{"formula": "Zr2Ir2FeNiAl2", "sg": "P-4m2", "xc": "GAM", "N(E) within ~0.4 eV of E_F [states/eV per atom]": 0.747, "degree of spin polarisation around E_F [%]": -11.43, "largest local magnetic moment (spin contribution) [μ_B]": 2.358}
{"formula": "Al₂PtRh₂IrMn₂", "sg": "P-4m2", "xc": "N12", "total magnetic moment per atom [Bohr magnetons per atom]": 1.11}
{"formula": "AlGa₂In₃N₆", "sg": "P2", "case": "O_N (next to 2 Ga and 2 In), 1-in-12 replacement", "xc": "DFT (PBEsol)", "remark": "doubtful: it relaxed to a cell whose proportions differ from the given one's by over 8%", "substitutional energy [eV]": -1.76}
{"formula": "Sn₃Pd₃Mg₂", "sg": "P6₃/mcm", "case": "Li_Mg, 1-in-8 replacement", "xc": "HSE06 hybrid DFT", "N(E) within ~0.4 eV of E_F [states/eV per atom]": 0.281}
{"formula": "Zn₂Hg₂Se₃Te", "sg": "P-4m2", "xc": "r2SCAN meta-GGA", "lattice parameter a [angstrom]": 4.239, "unit cell dimension c [angstrom]": 12.14}
{"formula": "K₂Sb₂SeTe₃", "sg": "P1", "case": "neutral Te_Se, supercell size: 32 atoms, reference: pure elements", "xc": "DFT-LDA", "formation energy [eV]": 0.34}
{"formula": "Cd2Zn4S5Se", "sg": "Cm", "case": "neutral Zn-on-Cd antisite (next to 4 S), 36-atom cell", "xc": "HSE06 hybrid DFT", "calculated largest E_g near the Fermi energy [eV]": 2.315, "calculated ε(lowest unoccupied) − ε(highest occupied) [eV]": 2.315}
{"formula": "Bi₂Sn₂Au₃ (110)", "sg": "C2/m", "case": "12.1 Å slab", "xc": "HSE06 hybrid DFT", "remark": "doubtful: it includes the strain energy of another functional's geometry", "surface energy γ [J m-2]": 0.58}
{"formula": "Si₅C₃", "sg": "I-42m", "xc": "PET-OMAD-S+D3(BJ) (machine-learned potential)", "elastic stiffness coefficient c44 [GPa]": 157.5, "Poisson's ratio ν_H in the Hill approximation": 0.214, "hardness (Vickers, empirical estimate) [GPa]": 18.25, "polycrystalline longitudinal sound velocity [km s⁻¹]": 10.49, "polycrystalline shear wave velocity [km s⁻¹]": 6.327, "Debye temperature from elastic wave velocities [K]": 906.5}
{"formula": "InSnAuSe₃ (010)", "sg": "Cmcm", "case": "13.9 Å slab", "xc": "HISS+SOC", "calculated direct gap E_g,dir [eV]": 1.895}
{"formula": "GaCuNiRh", "case": "(110) slab, thickness of about 8 Å, with substitution of the outermost Cu by Au", "xc": "DFT-LDA", "remark": "doubtful", "N(E) within ~0.2 eV of E_F [states/eV per atom]": 0.700}
{"formula": "Pb₃SSeTe", "sg": "P3m1", "case": "As_Se (site 2 of 2), 1-in-6 replacement", "xc": "HSE06 hybrid DFT", "remark": "doubtful", "total spin magnetic moment of the cell [μ_B]": 0.500, "largest local magnetic moment (spin contribution) [μ_B]": 0.031}
{"formula": "KMnF₃ (potassium manganese fluoride)", "sg": "P2₁/m", "xc": "DFT (PBEsol)", "remark": "not the ground state", "total magnetic moment per atom [Bohr magnetons per atom]": 1.00}
{"formula": "HgBa₂O₂Br₂", "sg": "C2/m", "xc": "MACE-MPA-0+D3(BJ) (machine-learned potential)", "formation enthalpy [eV atom⁻¹]": -2.19}
{"formula": "Al₃Ga₂Sb₅", "sg": "I-4m2", "case": "neutral Sbᵢ, supercell size: 30 atoms, reference: pure elements", "xc": "r2SCAN+D3(BJ)-ATM", "remark": "doubtful: it includes the strain energy of another functional's geometry", "formation energy [eV]": 3.75}
{"formula": "Cu₃NiPt₂ (001)", "sg": "I4₁/amd", "case": "16.5 Å slab", "xc": "DFT (PBEsol)", "N(E) within ~0.2 eV of E_F [states/eV per atom]": 1.055}
{"formula": "EuFCl (100)", "sg": "P4/nmm", "case": "10.1 Å slab", "xc": "r2SCAN meta-GGA", "largest local magnetic moment (spin contribution) [μ_B]": 6.859}
{"formula": "wurtzite-stannite copper zinc germanium sulfide", "sg": "Pmn2₁", "case": "B_Ge, 1-in-4 replacement", "xc": "HSE06 hybrid DFT", "remark": "doubtful: it includes the strain energy of another functional's geometry", "substitutional energy [eV]": 0.96}
{"formula": "SnAl₅Ca₂Sr₃", "sg": "P-6m2", "case": "Cd_Ca, dopant: Cd, 25%", "xc": "MS1", "N(E) within ~0.4 eV of E_F [states/eV per atom]": 0.418}
{"formula": "AuAsTe4", "sg": "C2/m", "case": "neutral Te interstitial, 36-atom cell, from the pure elements", "xc": "vdW-DF3-opt2", "remark": "doubtful: it includes the strain energy of another functional's geometry", "formation energy [eV]": 2.06}
{"formula": "YWN3", "sg": "Ama2", "case": "(010) surface, 21.7 Å film", "xc": "HSE06 hybrid DFT", "calculated energy gap [eV]": 2.43}
{"formula": "Ga₅Mn", "sg": "Cm", "xc": "DFT (PBEsol)", "lattice parameter a [angstrom]": 8.901, "unit cell dimension b [angstrom]": 8.901, "unit cell dimension c [angstrom]": 9.607}
{"formula": "Ru4Si3Ge3", "sg": "C222", "xc": "HSE06 hybrid DFT", "remark": "doubtful: it includes the strain energy of another functional's geometry", "mixing enthalpy with respect to P-4c2 Ru₂Ge₃ and P-4c2 Ru₂Si₃ [meV atom⁻¹]": 24.01}
{"formula": "Ta2AlC MAX phase", "sg": "P63/mmc", "case": "Co substituting for Al, 1 in 8", "xc": "HSE06 hybrid DFT", "substitutional energy [eV]": 1.00}